Task: estimate the a model fitted to full electron-phonon transport (PBEsol, on bands fitted to HSE06's, with spin-orbit coupling) result for tetragonal LiBe₂AlTe₄ (lithium beryllium aluminum telluride) (space group I4̄) (carriers: holes).
Answer: peak directionally averaged thermoelectric power factor for holes, predicted by a model fit to full matrix elements 15 μW/(cm K²)

Task: estimate the a model fitted to full electron-phonon transport (PBEsol, on bands fitted to HSE06's, with spin-orbit coupling) result for orthorhombic CsAuS (cesium gold sulfide) (space group Cmcm) (carriers: holes).
Answer: peak directionally averaged thermoelectric power factor for holes, predicted by a model fit to full matrix elements 2.9 μW/(cm K²)